First-principles data

[r²SCAN] C15 NbCo2 (space group Fd-3m), Pt substituting for Nb, 1 in 8: density of electronic states g(E) within roughly 0.4 eV on either side of the Fermi level = 1.061 states/eV per atom, spin polarisation near the Fermi level = -16.02 %, total magnetization of the cell = 28.2 μ_B, maximum atom-resolved spin moment = 1.883 μ_B